r2SCAN + one-dimensional multiphonon theory with HSE06 coupling run on monoclinic HfO2 in P21/c, Zr on Hf's site, net spin 0 μB at charge 0 and 1 μB at charge -1 (remark: one charge would lose its carrier to a band; from an extrapolated curve; near or past the s-wave limit, so it only shows fast capture; such values missed their lab check badly, and real capture can be far faster) finished: σ_n (direct multiphonon, 300 K, q = 0) = 2.6e-17 cm²